DFT results

gas-phase dissociative ionization e⁻ + ZnCl(hfac) → Zn(hfac) + Cl⁺ + 2 e⁻, hfac: hexafluoroacetylacetonato | r²SCAN-D4//ωB97X-D3(BJ) (remark: not checked against measurements) | thermochemical onset at 0 K 17.44 eV
the gas-phase dissociative electron attachment e⁻ + Si(O)Me → SiMe⁻ + O | PBE0-D3(BJ)//ωB97X-D3(BJ) (remark: not checked against measurements) | thermochemical onset at 0 K 5.10 eV
ion-pair production in the gas phase (e + RuOCl3 → RuCl3⁺ + O⁻ + e) | ωB97M-V//ωB97X-D3(BJ) (remark: not checked against measurements) | thermochemical onset at 0 K 12.13 eV
the gas-phase dissociative electron attachment e⁻ + SbHMe2 → SbMe2 + H⁻ | ωB97M-V//ωB97X-D3(BJ) (remark: not checked against measurements) | thermochemical onset at 0 K 2.03 eV
the gas-phase dissociative ionization e⁻ + CrI2 → CrI⁺ + I + 2 e⁻ | PBE0-D3(BJ)//ωB97X-D3(BJ) (remark: not checked against measurements; includes a large, rough spin-orbit shift) | thermochemical onset at 0 K 10.37 eV
electron-impact dissociative attachment of AlH(NCO) gas forming Al(NCO) and H⁻ | r²SCAN-D4//ωB97X-D3(BJ) (remark: not checked against measurements) | thermochemical onset at 0 K 1.14 eV
NO⁻ formation by electron attachment to gas-phase ClNO with loss of a neutral chlorine atom | CCSD(T)//ωB97X-D3(BJ) (remark: not checked against measurements) | thermochemical onset at 0 K 1.52 eV
gas-phase dissociative ionization e⁻ + SiMe3(NC4H8) → SiMe3 + NC4H8⁺ (rearranged) + 2 e⁻, ligand: pyrrolidino | PBE0-D3(BJ)//ωB97X-D3(BJ) (remark: not checked against measurements) | thermochemical onset at 0 K 9.10 eV
gas-phase dissociative electron attachment e⁻ + MeSO3H → CH3SO3⁻ + H, parent molecule: methanesulfonic acid | PBE0-D3(BJ)//ωB97X-D3(BJ) (remark: not checked against measurements) | thermochemical onset at 0 K 0.20 eV
gas-phase dissociative ionization e⁻ + GeMe3(NHMe) → GeMe2(NHMe)⁺ + CH3 + 2 e⁻ | r²SCAN-D4//ωB97X-D3(BJ) (remark: not checked against measurements) | thermochemical onset at 0 K 8.86 eV
gas-phase dissociative electron attachment e⁻ + B(allyl)Cl2 → B(allyl)Cl⁻ + Cl | r²SCAN-D4//ωB97X-D3(BJ) (remark: not checked against measurements) | thermochemical onset at 0 K 2.95 eV
the gas-phase dissociative electron attachment e⁻ + Hdmamp → CH2NMe2⁻ + (CH3)2COH, parent molecule: 1-dimethylamino-2-methyl-2-propanol | r²SCAN-D4//ωB97X-D3(BJ) (remark: not checked against measurements) | thermochemical onset at 0 K 3.24 eV
dissociative electron ionisation of an isolated ScCl2 molecule giving neutral ScCl, Cl⁺ and 2 outgoing electrons | PBE0-D3(BJ)//ωB97X-D3(BJ) (remark: not checked against measurements; a ground state's spin is unsure) | thermochemical onset at 0 K 17.94 eV
dissociative ionization of gaseous VO(OH)2 to VO(OH)⁺ + OH + 2e⁻ by electron impact | r²SCAN-D4//ωB97X-D3(BJ) (remark: not checked against measurements; an electronic state is unsure) | thermochemical onset at 0 K 12.85 eV
gas-phase dissociative electron attachment e⁻ + Ag(dmae) → Ag + dmae⁻, dmae: 2-dimethylaminoethoxo | ωB97M-V//ωB97X-D3(BJ) (remark: not checked against measurements) | thermochemical onset at 0 K 0.54 eV
gas-phase ion-pair formation e⁻ + Pt(CO)2(NCMe) → Pt(CO)(NCMe)⁻ + CO⁺ + e⁻, NCMe: acetonitrile | r²SCAN-D4//ωB97X-D3(BJ) (remark: not checked against measurements) | thermochemical onset at 0 K 14.04 eV